{"compound": "(11-20)-oriented Pd2Cu7 surface", "space_group": "P-31m", "system": "6.8 Å slab", "method": "HISS", "remark": "doubtful", "E_vac − EF [eV]": 4.56}
{"compound": "FeRh4", "space_group": "I4/mmm", "system": "Os-on-Fe substitution, substituted fraction x = 1/5", "method": "r2SCAN", "remark": "not the ground state", "lattice constant a [Å]": 2.690, "c [Å]": 18.74, "mean dopant-site bond length (CN = 12) [Å]": 2.640, "relative change in volume per atom [%]": 0.320}